## monoclinic Ba1 Ca1 O4 Si1 (P21/m)
DFT-r2SCAN results
electron effective mass along the b axis: 0.49 m_e
electron effective mass along a direction 2° from [001]: 0.66 m_e
conduction-band effective mass 2° off the bc-plane normal: 0.74 m_e

## Tl2WCl6 (I4/mmm)
r2SCAN+U+rVV10 results
electron mass m* in the basal (ab) plane: 1.1 m_e
electron effective mass along [001]: 41 m_e

## orthorhombic Ba4 Mn2 O10 Pt1 (Cmce)
r2SCAN+U results
electron effective mass along [001]: 3.0 m_e
electron effective mass along the a axis: 6.6 m_e

## monoclinic Br6 Pb1 Pd1 (C2/c)
r2SCAN+rVV10 results
electron effective mass along the b axis: 1.2 m_e
effective electron mass at 10° to the ab-plane normal: 1.3 m_e
m_e* at 10° from a: 3.4 m_e

## LaMo2F11 (Ibam)
r2SCAN+U results
electron effective mass along the b axis: 1.8 m_e
electron effective mass along the a axis: 2.9 m_e
electron effective mass along [001]: 35 m_e

## monoclinic C6H8KN5O2 (C2/c)
r2SCAN+rVV10 results
conduction-band effective mass 11° off the bc-plane normal: 4.1 m_e
electron effective mass along the b axis: 21 m_e

## rhombohedral O9 P3 Rb1 Zn1 (R32)
DFT-r2SCAN results
electron mass m* in the basal (ab) plane: 0.53 m_e
electron effective mass along [001]: 0.54 m_e

## monoclinic Bi1 Np2 Rb3 Te6 (C2/m)
r2SCAN+rVV10 results
electron effective mass along the b axis: 5.1 m_e
m_e* at 8° from a: 6.0 m_e
effective electron mass at 8° to the ab-plane normal: 18 m_e